According to r2SCAN, dhcp Au (initial structure: P63/mmc) has a density of states within about 0.2 eV of the Fermi energy of 0.274 states/eV per atom, an intraband plasma frequency ωp (isotropic average) of 8.996 eV, a ħω_p,ab of 9.067 eV, a Drude plasma frequency for light polarized along c of 8.854 eV, a direction-averaged ρλ of 8.580 10⁻¹⁶ Ω m² and a product of resistivity and electron mean free path in the ab plane of 8.378 10⁻¹⁶ Ω m². Experiment gives Au (Fm-3m) a plasma energy of 8.7 eV, a plasma energy of 9 eV (Drude, interband term separate) and a plasma energy of 9 eV (approximate, Drude plasma energy).

At the r2SCAN level, HfS (space group #109) (-3% (001) biaxial strain) shows a strain-induced change in total energy of 33.45 meV/atom and a mean in-plane stress σ∥ (positive = tensile) of -10.85 GPa.

At the HSE06 level, PtPd3 (space group #25) (remark: doubtful) shows a cell volume per atom of 15.0 A^3/atom.

At the PBEsol level, LaCu2GeSi (space group #107) shows a density of states within about 0.2 eV of the Fermi energy of 0.283 states/eV per atom, a G_Hill of 66.32 GPa, a VRH Young's modulus of 166.3 GPa, a stiffness matrix element C11 of 201.0 GPa, a stiffness matrix element C12 of 50.74 GPa and a stiffness matrix element C13 of 85.08 GPa.

At the HSE06 level, Ti4AlGeN2 (space group #187) shows a computed band gap of 0.00 eV.

According to SevenNet-l3i5+D3(BJ) (machine-learned potential), 3R-Lu2CCl2 (pressurized to 4.5 GPa) has a cell volume per atom of 18.7 A^3/atom.

According to AFQMC, trigonal Se has a cohesive energy (E_coh) of 2.596 eV per atom. Experiment gives Se (P3121) a cohesive energy of 54.3 kcal/mol.

According to PET-OMat-S (machine-learned potential), WTi2C2Si (space group #194) (remark: without LO-TO splitting) has an ω_max(Γ) of 657 1/cm.

According to r2SCAN, TiTaB2 (space group #38) has a length of lattice vector a of 3.086 Å, a lattice parameter b of 3.276 Å, a lattice constant c of 8.602 Å, a calculated density of 9.563 g cm⁻³ and a mean nearest-neighbour (NN) spacing of 2.108 Å.

At the r2SCAN level, Ti2Ir2BiSb (space group #115) (constrained to the Hf2Ir2BiSb lattice) (remark: without LO-TO splitting) shows an ω_max(Γ) of 237 1/cm.

At the SevenNet-l3i5 (machine-learned potential) level, Zr4V2C3 (space group P31m) (remark: doubtful: the cell is unstable against strain in DFT) shows a G_Hill of 56.11 GPa, a VRH Young's modulus of 147.6 GPa, a stiffness matrix element C11 of 261.3 GPa, a stiffness matrix element C12 of 99.92 GPa, a stiffness matrix element C13 of 84.17 GPa and a stiffness matrix element C33 of 171.0 GPa.

According to LDA, HfZrTa4 (space group #216) (remark: doubtful: it includes the strain energy of another functional's geometry) has a heat of formation of 0.11 eV per atom.

At the HSE06 level, CoPt3Al4 (space group #146) shows a computed band gap of 0.00 eV.

At the HSE06 level, Na4SSe (space group #123) shows a computed band gap of 3.23 eV.

At the r2SCAN level, MgHg2Se2Te (space group #44) shows a hole effective mass (harmonic mean over directions) of 0.133 m₀.

According to r2SCAN, LaHf2Zn (space group #123) has a heat of formation of 0.06 eV per atom.

At the HSE06+BSE level, CaTaVO6 (space group #8) shows an Eb^exc of the direct-exciton ground state of 2.155 eV and a lowest bright exciton energy of 3.257 eV.

At the PBEsol level, SrCaCu2Ga2 (space group #164) shows a lowest zone-center optical phonon frequency (negative if imaginary) of 73.71 1/cm.

According to HSE06, Co3Al2Ga (space group #164) (remark: doubtful: it includes the strain energy of another functional's geometry) has an energy relative to the composition-weighted average of CoAl and CoGa in their Pm-3m forms of -1.063 meV/atom.

According to r2SCAN, MgCuGaSe3 (space group #8) has a heat of formation of -0.84 eV per atom.

At the HSE06+D3(BJ) level, Bi3S3Te2 (space group #139) shows a heat of formation of -0.12 eV per atom.

At the HSE06 level, AgZnSO4F (space group #15) (constrained to the NaZnSO4F lattice) shows a mean nearest-neighbour (NN) spacing of 1.685 Å and an average of the 5 shortest interatomic distances from the Ag site of 2.435 Å.

At the PET-OMAD-S (machine-learned potential) level, In4GaAs4Sb (space group #119) shows a cell volume per atom of 28.3 A^3/atom.

At the r2SCAN level, In4AsBi3 (space group #25) shows a cell volume per atom of 35.8 A^3/atom.